At the r2SCAN+rVV10 level, La₃HgO [Imma, #74] shows a density of 8.26 g/cm³, an energy above competing phases of -7 meV/atom, a cohesive energy of 4.76 eV/atom and a states at Fermi level of 0.52 per eV per atom.
At the DFT (r2SCAN) level, AgMgGaSe₃ [Cc, #9] shows a density of 4.79 g/cm³, an energy above competing phases of 20 meV/atom and a cohesive energy of 3.33 eV/atom.
At the r2SCAN+rVV10 level, Rh₂Pt₇ [C2/m, #12] shows a density of 19.52 g/cm³, an energy above competing phases of 1 meV/atom, a cohesive energy of 6.08 eV/atom and a states at Fermi level of 1.27 per eV per atom.
According to DFT (r2SCAN), Sc₂Ni₁₂P₇ [P-6, #174] has a density of 6.82 g/cm³, an energy above competing phases of -27 meV/atom, a cohesive energy of 4.95 eV/atom and a states at Fermi level of 0.52 per eV per atom.
According to r2SCAN+rVV10, YSe₂ [Immm, #71] has a density of 5.39 g/cm³, an energy above competing phases of 41 meV/atom and a cohesive energy of 5.06 eV/atom.
According to r2SCAN+rVV10, SrPb₂(BO₃)₂ [P-3, #147] has a density of 5.55 g/cm³, an energy above competing phases of 38 meV/atom and a cohesive energy of 5.76 eV/atom.
At the r2SCAN+U level, MnCr₂O₈ [Pnnm, #58] shows a density of 3.22 g/cm³ and an energy above competing phases of 26 meV/atom.
At the DFT (r2SCAN) level, AcPtAl [P2₁3, #198] shows a density of 9.68 g/cm³, an energy above competing phases of -47 meV/atom, a cohesive energy of 5.38 eV/atom and a states at Fermi level of 0.33 per eV per atom.
At the DFT (r2SCAN) level, Sc₂O₂S [P6₃/mmc, #194] shows a density of 3.78 g/cm³, an energy above competing phases of -34 meV/atom and a cohesive energy of 6.68 eV/atom.
At the DFT (r2SCAN) level, Ti₈In₄BN₃ [P-3m1, #164] shows a density of 6.27 g/cm³, an energy above competing phases of 37 meV/atom, a cohesive energy of 5.24 eV/atom and a states at Fermi level of 0.58 per eV per atom.
At the r2SCAN+rVV10 level, Sr2Y3Te6 [C2/m] shows a density of 5.26 g/cm³, an energy above competing phases of 13 meV/atom, a cohesive energy of 4.70 eV/atom and a states at Fermi level of 0.29 per eV per atom.
According to hybrid DFT (HSE06), Y₆Pt₂C [P2₁/c, #14] has a density of 6.98 g/cm³ and an energy above competing phases of 14 meV/atom.
At the rev-vdW-DF2 level, HfSb [Cmcm, #63] shows a density of 10.96 g/cm³, an energy above competing phases of -95 meV/atom and a states at Fermi level of 0.59 per eV per atom.
According to DFT (r2SCAN), PbSnSe₂ [R-3m, #166] has a density of 7.07 g/cm³, an energy above competing phases of 29 meV/atom and a cohesive energy of 3.32 eV/atom.
According to r2SCAN+rVV10, Cs₂AgNbTe₄ [Fddd, #70] has a density of 5.06 g/cm³, an energy above competing phases of -17 meV/atom and a cohesive energy of 3.51 eV/atom.
According to r2SCAN+rVV10, Cs₂Sb₃Te₆ [C2/m, #12] has a density of 5.62 g/cm³, an energy above competing phases of 70 meV/atom, a cohesive energy of 2.70 eV/atom and a states at Fermi level of 0.42 per eV per atom.
According to r2SCAN+rVV10, Ga₂SnTe [I-42d, #122] has a density of 5.43 g/cm³, an energy above competing phases of 41 meV/atom and a cohesive energy of 3.18 eV/atom.
According to r2SCAN+U, La₄MgMo₂O₁₂ [P-1, #2] has a density of 6.17 g/cm³ and an energy above competing phases of 47 meV/atom.
According to DFT (r2SCAN), MnCo8 [I4/mmm] has a density of 8.73 g/cm³, a cohesive energy of 4.54 eV/atom and a states at Fermi level of 0.58 per eV per atom.
According to r2SCAN+rVV10, La₄As₃S [Cmmm, #65] has a density of 5.94 g/cm³, an energy above competing phases of 3 meV/atom, a cohesive energy of 5.67 eV/atom and a states at Fermi level of 0.25 per eV per atom.
At the rev-vdW-DF2 level, anticotunnite Rb₂S shows a density of 3.27 g/cm³ and an energy above competing phases of -369 meV/atom. Experiment gives Rb2S (cubic, Fm-3m) a density of 2.91 g/cm³ (298 K).
At the DFT (r2SCAN) level, Gd2MoO6 [C2/c] shows a density of 7.06 g/cm³, an energy above competing phases of -51 meV/atom and a cohesive energy of 6.56 eV/atom.
According to r2SCAN+rVV10, SnV₄O₁₂ [C2, #5] has a density of 3.49 g/cm³, an energy above competing phases of 57 meV/atom and a cohesive energy of 5.73 eV/atom.
According to DFT (r2SCAN), MoPt₃ [Pmmn, #59] has a density of 18.61 g/cm³, an energy above competing phases of 18 meV/atom, a cohesive energy of 5.95 eV/atom and a states at Fermi level of 0.71 per eV per atom.
At the r2SCAN+rVV10 level, Cs₂AsTe₃ [P2₁/c, #14] shows a density of 4.76 g/cm³, an energy above competing phases of 6 meV/atom and a cohesive energy of 2.79 eV/atom.
At the DFT (r2SCAN) level, La₂Pd₃Si [Pmm2, #25] shows a density of 7.76 g/cm³, an energy above competing phases of 40 meV/atom, a cohesive energy of 5.03 eV/atom and a states at Fermi level of 0.54 per eV per atom.
According to DFT (r2SCAN), LiSc₃O₄ [I4/mmm, #139] has a density of 4.13 g/cm³, an energy above competing phases of 32 meV/atom, a cohesive energy of 6.33 eV/atom and a states at Fermi level of 0.28 per eV per atom.
At the DFT (r2SCAN) level, Mg₃OsO₆ [R-3, #148] shows a density of 5.52 g/cm³, an energy above competing phases of 23 meV/atom, a cohesive energy of 5.24 eV/atom and a states at Fermi level of 0.32 per eV per atom.
At the r2SCAN+rVV10 level, AlSb shows a density of 4.23 g/cm³, an energy above competing phases of -238 meV/atom and a cohesive energy of 3.51 eV/atom. Measurements on it find a density of 4.26 g/cm³ (cubic, 298 K) and a cohesive energy of 160 kcal/mol.
According to hybrid DFT (HSE06), ordered CdTe₀.₈₇₅S₀.₁₂₅ [F-43m, #216] has a density of 5.59 g/cm³ and an energy above competing phases of 21 meV/atom.
According to r2SCAN+rVV10, Pd₂₅Ge₉ [P-3, #147] has a density of 11.03 g/cm³, an energy above competing phases of 12 meV/atom, a cohesive energy of 4.80 eV/atom and a states at Fermi level of 0.38 per eV per atom.
According to DFT (r2SCAN), ordered Ga₀.₅Al₀.₅O [Ima2, #46] has a density of 4.21 g/cm³, an energy above competing phases of 298 meV/atom and a cohesive energy of 5.24 eV/atom.